First-principles data

We ran MACE-MPA-0 (machine-learned potential) on RuNiCuAl3 (P4mm) and found that its G_VRH is 81.06 GPa, its Young's modulus E in the Hill approximation is 207.8 GPa, its c11 is 251.7 GPa, its c12 is 115.2 GPa, its c13 is 116.4 GPa and its c33 is 231.7 GPa.
We ran DFT-r2SCAN on pyrite-type stannic oxide (+1% axial strain in the [111] direction) and found that its lowest Γ-point phonon frequency excluding acoustic modes (imaginary reported as negative) is 108.5 cm-1.
When Sn2F3I (#63) is calculated with SOGGA, the mean clamped-ion dielectric constant is 5.045 and the orientationally averaged refractive index in the long-wavelength limit is 2.246.
When NbS2 (niobium disulphide) (#166) (under biaxial strain of -1% in the (0001) plane) is calculated with HSE06+D3(BJ), the DOS near E_F (about ±0.2 eV) is 0.423 states/eV per atom, the mean Fermi velocity ⟨v_F⟩ is 6.000 10⁵ m/s, the E_strain is 2.547 meV/atom and the average in-plane normal stress (+ tensile, − compressive) is -2.278 GPa.
We ran DFT-HSE06 on Mg2Sn (dimagnesium stannide) (#194) (with the lattice vectors of Mg2Ga) and found that its computed energy band gap is 0.00 eV. Experimentally, unstrained Mg2Sn (Fm-3m) has a band gap of 0.36 eV (indirect).
We ran vdW-DF-cx on PdGeTe4 (P2/m) and found that its volume per atom is 26.8 A^3/atom.
We ran vdW-DF2 on TaRh2Zn (P4/mmm) and found that its lowest Γ-point phonon frequency excluding acoustic modes (imaginary reported as negative) is 86.46 cm-1.
When Zn6SeTe5 (#146) is calculated with DD-PBE0, the computed minimum direct band gap is 1.893 eV.
We ran DFT-r2SCAN on the zirconium indium nitride Zr2InN (#166) (with the lattice vectors of Ti2InN) and found that its DOS near E_F (about ±0.2 eV) is 0.298 states/eV per atom, its mean Fermi velocity ⟨v_F⟩ is 5.124 10⁵ m/s, its polarization-averaged intraband plasma energy is 4.286 eV, its Drude plasma frequency for light polarized in the basal plane is 4.403 eV, its c-axis Drude plasma frequency is 4.040 eV and its directionally averaged resistivity–mean free path product is 17.17 10⁻¹⁶ Ω m².
When CdHg2Se2Te (#44) is calculated with DFT-HSE06 (remark: doubtful: the gap is so narrow that the bands may be inverted), the directionally averaged hole effective mass (harmonic mean) is 0.079 m_e.
When InAlWO6 (P-31c) is calculated with DFT-PBEsol (remark: without LO-TO splitting), the highest Γ-point phonon frequency is 807 cm-1.
When TaRh3 intermetallic (#194) is calculated with DFT-r2SCAN, the DOS near E_F (about ±0.2 eV) is 0.644 states/eV per atom.
We ran MN15-L on Mn2SnNi9 (P-3m1) and found that its net spin moment is 1.01 μ_B/atom.
When D022 VAl3 (I4/mmm) (+0.8% uniaxial strain along [100]) is calculated with MACE-MPA-0 (machine-learned potential), the lowest Γ-point phonon frequency excluding acoustic modes (imaginary reported as negative) is 195.1 cm-1.
When Ti3Ag intermetallic (#194) is calculated with PBEsol+DMFT, the maximum PM-phase persistent d-shell moment is 0.384 Bohr magnetons, the largest unscreened (instantaneous) d-shell local moment is 1.720 Bohr magnetons and the ratio of the quasiparticle effective mass to the band mass is 1.364.
We ran DFT-PBEsol on Ga3AlN3As (P3m1) (+2.4% shear strain between [1-100] and [11-20]) (remark: without LO-TO splitting) and found that its highest Γ-point phonon frequency is 621 cm-1.